Simulation summary

crystal; system; functional; remark; result
amorphous ternary oxide containing indium and zinc in a mole ratio of 1 to 2; "In atom (with a share of the trapped electrons; neighbours O at 2.06, 2.07, 2.23 and 2.27 Å; nearest metal In at 2.66 Å; 2.91 Å from the defect) at interstitial H (charge -1; as a hydroxyl; nearest metals Zn at 2.4 Å, Zn at 2.5 Å, In at 2.9 Å, Zn at 3.0 Å and In at 3.1 Å)"; r2SCAN; "such values missed their lab check, which had only other elements; a learned potential made the glass; it may ionize in a larger cell; metals trap two of the electrons, and in HSE06 such forms are almost never as stable as charge +1; includes a lasting rearrangement of the glass; the sign means little, as η is near 1"; "quadrupole coupling constant C_Q of ¹¹⁵In -322 MHz; EFG asymmetry parameter η 0.95"
amorphous ternary oxide containing indium and gallium in a mole ratio of 2 to 1; "In atom (bonded to 6 O; 3.71 Å from the defect) at an O vacancy holding one H (charge -1; as H on metal; the missing O was bonded to 2 In and 2 Ga; nearest metals In at 1.6 Å, In at 2.0 Å, Ga at 2.2 Å, Ga at 3.0 Å and Ga at 3.3 Å)"; LAK on r2SCAN geometries; "such values missed their lab check, which had only other elements; a learned potential made the glass; it may ionize in a larger cell; metals trap two of the electrons, and in HSE06 such forms are almost never as stable as charge +1; includes a lasting rearrangement of the glass"; quadrupole coupling constant C_Q of ¹¹⁵In 128 MHz
glassy In₂O₃; "In atom (bonded to 4 O; 3.18 Å from the defect) at interstitial H (charge +1; as a hydroxyl; nearest metals In at 2.7 Å, In at 2.7 Å, In at 2.7 Å, In at 3.2 Å and In at 3.8 Å)"; LAK on r2SCAN geometries; "such values missed their lab check, which had only other elements; a learned potential made the glass; the structure isn't a minimum in HSE06"; quadrupole coupling constant C_Q of ¹¹⁵In -135 MHz
amorphous ternary oxide containing indium and gallium in a mole ratio of 1 to 5; "In atom (bonded to 6 O; 3.47 Å from the defect) at interstitial H (charge -1; as a hydroxyl; nearest metals Ga at 2.6 Å, Ga at 2.7 Å, Ga at 2.8 Å, Ga at 2.9 Å and Ga at 3.0 Å)"; r2SCAN; "such values missed their lab check, which had only other elements; a learned potential made the glass; metals trap two of the electrons, and in HSE06 such forms are almost never as stable as charge +1; includes a lasting rearrangement of the glass"; "quadrupole coupling constant C_Q of ¹¹⁵In -177 MHz; EFG asymmetry parameter η 0.79"
amorphous ternary oxide containing indium and zinc in a mole ratio of 5 to 1; "In atom (bonded to 5 O; 3.96 Å from the defect) at an O vacancy (charge 0; the missing O was bonded to 3 In; nearest metals In at 1.7 Å, In at 1.8 Å, In at 2.1 Å, In at 3.5 Å and In at 3.8 Å)"; r2SCAN; "such values missed their lab check, which had only other elements; a learned potential made the glass; it may ionize in a larger cell"; "quadrupole coupling constant C_Q of ¹¹⁵In 231 MHz; EFG asymmetry parameter η 0.74"
amorphous phase of In-Ga-Zn-O with 3:1:1 cation stoichiometry; "In atom (neighbours O at 2.10, 2.11, 2.12, 2.17 and 2.27 Å; nearest metal Ga at 2.85 Å; 2.8 Å from the defect) at interstitial H (charge +1; as a hydroxyl; nearest metals Zn at 2.4 Å, In at 2.6 Å, In at 2.7 Å, In at 2.8 Å and In at 3.4 Å)"; LAK on r2SCAN geometries; "such values missed their lab check, which had only other elements; a learned potential made the glass"; "quadrupole coupling constant C_Q of ¹¹⁵In 379 MHz; EFG asymmetry parameter η 0.20"
amorphous ternary oxide containing indium and zinc in a mole ratio of 2 to 1; "In atom (bonded to 5 O; 3.02 Å from the defect) at interstitial H (charge -1; as a hydroxyl; nearest metals In at 2.5 Å, Zn at 2.5 Å, In at 2.6 Å, In at 2.7 Å and In at 3.0 Å)"; LAK on r2SCAN geometries; "such values missed their lab check, which had only other elements; a learned potential made the glass; it may ionize in a larger cell; metals trap two of the electrons, and in HSE06 such forms are almost never as stable as charge +1"; quadrupole coupling constant C_Q of ¹¹⁵In 102 MHz
amorphous In-Ga oxide (In:Ga = 3:1); In atom (bonded to 6 O at 2.10 to 2.32 Å), defect-free, quenched sample 6; r2SCAN with semicore states; "such values missed their lab check, which had only other elements; a learned potential made the glass"; quadrupole coupling constant C_Q of ¹¹⁵In 240 MHz
amorphous InGaZnO4 (cooled at 270 K/ps); "In atom (bonded to 6 O; 3.76 Å from the defect) (the higher in coupling of 2 such) at an O vacancy with one H 4.6 Å away (charge +1; as H on metal; the missing O was bonded to 1 In and 3 Zn; the metals nearest to the vacant site are Zn at 1.9 Å, Zn at 2.3 Å, In at 2.6 Å, Zn at 2.9 Å and Ga at 3.2 Å)"; LAK on r2SCAN geometries; "such values missed their lab check, which had only other elements; a learned potential made the glass; includes a lasting rearrangement of the glass"; quadrupole coupling constant C_Q of ¹¹⁵In -97 MHz
amorphous phase of In-Ga-Zn-O with 2:1:2 cation stoichiometry; "In atom (bonded to 5 O; 3.66 Å from the defect) at an O vacancy (charge +2; the missing O was bonded to 2 In and 1 Zn; nearest metals In at 2.3 Å, Zn at 2.6 Å, Zn at 2.8 Å, In at 2.9 Å and Zn at 3.2 Å)"; LAK on r2SCAN geometries; "such values missed their lab check, which had only other elements; a learned potential made the glass"; quadrupole coupling constant C_Q of ¹¹⁵In 274 MHz
amorphous phase of In-Ga-Zn-O with 4:1:1 cation stoichiometry; "In atom (bonded to 5 O; 3.35 Å from the defect) at interstitial H (charge +1; as a hydroxyl; nearest metals Ga at 2.6 Å, In at 2.6 Å, In at 2.8 Å, In at 3.0 Å and In at 3.3 Å)"; r2SCAN; "such values missed their lab check, which had only other elements; a learned potential made the glass; the structure isn't a minimum in HSE06; includes a lasting rearrangement of the glass"; "quadrupole coupling constant C_Q of ¹¹⁵In -330 MHz; EFG asymmetry parameter η 0.08"
amorphous phase of In-Ga-Zn-O with 10:1:1 cation stoichiometry; In atom (bonded to 5 O at 2.08 to 2.25 Å), defect-free, quenched sample 5; r2SCAN with semicore states; "such values missed their lab check, which had only other elements; a learned potential made the glass"; quadrupole coupling constant C_Q of ¹¹⁵In 341 MHz
amorphous ternary oxide containing indium and zinc in a mole ratio of 1 to 1; "In atom (bonded to 6 O; 3.99 Å from the defect) at interstitial H (charge -1; as H on metal; nearest metals Zn at 1.6 Å, In at 1.9 Å, Zn at 2.2 Å, In at 3.2 Å and In at 3.2 Å)"; r2SCAN; "such values missed their lab check, which had only other elements; a learned potential made the glass; usually not the lowest form at this charge"; "quadrupole coupling constant C_Q of ¹¹⁵In -174 MHz; EFG asymmetry parameter η 0.24"
amorphous ternary oxide containing indium and gallium in a mole ratio of 1 to 2; "In atom (bonded to 6 O; 3.50 Å from the defect) at an O vacancy holding two H (charge +2; as one H on metal and a hydroxyl; the missing O was bonded to 2 Ga; nearest metals Ga at 1.8 Å, Ga at 2.0 Å, Ga at 2.7 Å, In at 3.3 Å and In at 3.5 Å)"; r2SCAN; "such values missed their lab check, which had only other elements; a learned potential made the glass"; "quadrupole coupling constant C_Q of ¹¹⁵In -119 MHz; EFG asymmetry parameter η 0.66"
amorphous phase of In-Ga-Zn-O with 3:2:1 cation stoichiometry; "In atom (bonded to 6 O; 2.92 Å from the defect) at interstitial H (charge -1; as H on metal; nearest metals Ga at 1.7 Å, Zn at 1.7 Å, Ga at 2.4 Å, In at 2.9 Å and In at 2.9 Å)"; LAK on r2SCAN geometries; "such values missed their lab check, which had only other elements; a learned potential made the glass; usually not the lowest form at this charge"; quadrupole coupling constant C_Q of ¹¹⁵In 189 MHz
amorphous In-Ga-Zn oxide (In:Ga:Zn = 1:2:1); "In atom (bonded to 5 O; 2.63 Å from the defect) at interstitial H (charge -1; as a hydroxyl; nearest metals In at 2.6 Å, In at 2.6 Å, Ga at 2.7 Å, Ga at 2.8 Å and Ga at 3.0 Å)"; HSE06 on r2SCAN geometries; "such values missed their lab check, which had only other elements; a learned potential made the glass; metals trap two of the electrons, and in HSE06 such forms are almost never as stable as charge +1; includes a lasting rearrangement of the glass"; quadrupole coupling constant C_Q of ¹¹⁵In 383 MHz
amorphous In-Zn oxide (In:Zn = 1:3); In atom (bonded to 5 O at 2.05 to 2.24 Å), defect-free, quenched sample 6; LAK on r2SCAN geometries; "such values missed their lab check, which had only other elements; a learned potential made the glass; the sign means little, as η is near 1"; quadrupole coupling constant C_Q of ¹¹⁵In 117 MHz
amorphous phase of In-Ga-Zn-O with 5:1:6 cation stoichiometry; In atom (bonded to 5 O at 2.10 to 2.35 Å), defect-free, quenched sample 7; LAK on r2SCAN geometries; "such values missed their lab check, which had only other elements; a learned potential made the glass"; quadrupole coupling constant C_Q of ¹¹⁵In -216 MHz
amorphous In-Ga-Zn oxide (In:Ga:Zn = 2:1:1); "In atom (bonded to 5 O; 3.17 Å from the defect) at an O vacancy holding one H (charge -1; as H on metal; the missing O was bonded to 3 In and 1 Zn; nearest metals Zn at 1.7 Å, In at 1.9 Å, In at 2.0 Å, In at 2.4 Å and Ga at 3.7 Å)"; HSE06 on r2SCAN geometries; "such values missed their lab check, which had only other elements; a learned potential made the glass; it may ionize in a larger cell; metals trap two of the electrons, and in HSE06 such forms are almost never as stable as charge +1"; quadrupole coupling constant C_Q of ¹¹⁵In -213 MHz
amorphous phase of In-Ga-Zn-O with 2:3:1 cation stoichiometry; In atom (bonded to 6 O at 2.13 to 2.29 Å), defect-free, quenched sample 6; LAK on r2SCAN geometries; "such values missed their lab check, which had only other elements; a learned potential made the glass"; quadrupole coupling constant C_Q of ¹¹⁵In 96 MHz
amorphous phase of In-Ga-Zn-O with 1:4:1 cation stoichiometry; "In atom (bonded to 5 O and 1 H; to 6 O without the defect; 1.87 Å from the defect) at interstitial H (charge -1; as H on metal; nearest metals Zn at 1.8 Å, In at 1.9 Å, Ga at 2.9 Å, Zn at 2.9 Å and In at 3.1 Å)"; LAK on r2SCAN geometries; "such values missed their lab check, which had only other elements; a learned potential made the glass; usually not the lowest form at this charge"; quadrupole coupling constant C_Q of ¹¹⁵In -204 MHz
amorphous phase of In-Ga-Zn-O with 2:1:3 cation stoichiometry; In atom (bonded to 5 O at 2.08 to 2.42 Å), defect-free, quenched sample 4; r2SCAN with semicore states; "such values missed their lab check, which had only other elements; a learned potential made the glass"; quadrupole coupling constant C_Q of ¹¹⁵In 292 MHz